With DFT-PBEsol, we obtain for the band of the bend of CH bonded to two C and Hf (the 2nd highest in wavenumber of 6 such; 2 modes per cell) at the reacting site after the step O-H* + HfCp2Me2 → O-Hf(C5H5)2Me* + CH4 on (101) surface of α-cristobalite SiO2 with 4.9 Q³ silanols/nm² (cell area 1.6 nm²) (remark: such values missed their lab check in r2SCAN+rVV10; the product may have lower forms) a harmonic vibrational frequency (intensity-weighted average) of 1225 cm^-1.